Calculated properties

crystal	symmetry	case	functional	low-frequency dielectric constant
SrLaPSe	#160	+1.6% (0001) biaxial strain, out-of-plane dimension fixed	r²SCAN	19
NaLi2AgI4	#121	-	r²SCAN+D4	5
Rb2GaScO4	#10	-	r²SCAN+D3(BJ)	16
ordered MgAl1.5Ga0.5O4	#8	-	GGA-PBEsol	17